Calculated properties

Formula; Case; Method; Remark; Most stable charge state over the full EF range of the a-InGaZnO₄ bandgap [e]
interstitial H near the a-HfO₂/a-InGaZnO₄ interface; 5.8 Å into the amorphous InGaZnO4 from interface 1, bonded to 1 O at charge +1, bonded to 1 Ga + 1 In + 1 Zn at charge -1; TASK; "one site in one model; shallow levels aren't counted"; 1
an O vacancy near the interface of amorphous SiO2 on amorphous InGaZnO4; 0.7 Å into the amorphous InGaZnO4 from interface 2; HSE; "one site in one model; shallow levels aren't counted; a lower structure may be missing"; 2
an O vacancy with added H near the interface of amorphous Al2O3 on amorphous InGaZnO4; 0.7 Å into the amorphous InGaZnO4 from interface 2; r²SCAN; "one site in one model; shallow levels aren't counted; the passivant doesn't stay bonded at the defect"; 3